Calculated properties

- Ba8Au2Ge (Cm): r²SCAN NN Ba–Au separation 3.24 Å, NN Ba–Ge separation 3.30 Å
- RbEr(SO4)2 (P-3): r²SCAN NN S–O separation 1.45 Å, NN Er–O separation 2.21 Å, NN Rb–O separation 3.12 Å
- C16H11FO4 (P-1): r2SCAN+rVV10 NN H–O separation 1.01 Å, NN C–H separation 1.08 Å, NN C–O separation 1.24 Å, NN C–F separation 1.35 Å, C–C nearest-neighbor distance 1.36 Å
- LaCmPo6 (Amm2): r2SCAN+rVV10 Po–Po nearest-neighbor distance 3.21 Å, shortest Cm–Po bond length 3.33 Å, NN La–Po separation 3.36 Å
- CaLaH5 (I41md): r²SCAN NN Ca–H separation 2.37 Å, NN La–H separation 2.40 Å, H–H nearest-neighbor distance 2.43 Å
- Rb2NiPu3O12 (R-3m): r²SCAN NN Pu–O separation 1.86 Å, NN Ni–O separation 1.99 Å, NN Rb–O separation 3.20 Å
- Sr2YCu2NiO7 (Ima2): r2SCAN+U NN Ni–O separation 1.84 Å, NN Cu–O separation 1.93 Å, NN Y–O separation 2.36 Å, NN Sr–O separation 2.43 Å
- YSc2Zn6 (P6/mmm): r²SCAN Zn–Zn nearest-neighbor distance 2.44 Å, NN Sc–Zn separation 2.99 Å, NN Y–Zn separation 3.04 Å
- Y2Pd12Ga7 (P-3): r²SCAN NN Pd–Ga separation 2.49 Å, NN Y–Ga separation 3.15 Å
- TlSrCrCl6 (P-31c): r2SCAN+U+rVV10 NN Cr–Cl separation 2.37 Å, NN Sr–Cl separation 2.89 Å, NN Tl–Cl separation 3.13 Å
- Yb5Si3 (P63/mcm): r²SCAN NN Yb–Si separation 2.88 Å
- NaPuWO4(SeO4) (I-4): r2SCAN+U NN Se–O separation 1.65 Å, NN W–O separation 1.79 Å, NN Pu–O separation 2.41 Å, NN Na–O separation 2.53 Å
- Ca8As5P (I-4): r2SCAN+rVV10 NN Ca–P separation 2.90 Å, NN Ca–As separation 2.94 Å
- C12H20N2O2S (P21): r2SCAN+rVV10 NN H–N separation 1.02 Å, NN C–H separation 1.09 Å, NN C–N separation 1.18 Å, NN C–O separation 1.23 Å, NN C–S separation 1.59 Å
- Hg3RuF6 (P-31m): r²SCAN NN Ru–F separation 1.88 Å, NN Hg–F separation 2.94 Å, Hg–Hg nearest-neighbor distance 2.95 Å
- Rb3Pu2HfS6 (C2/m): r2SCAN+rVV10 NN Hf–S separation 2.60 Å, NN Pu–S separation 2.82 Å, NN Rb–S separation 3.24 Å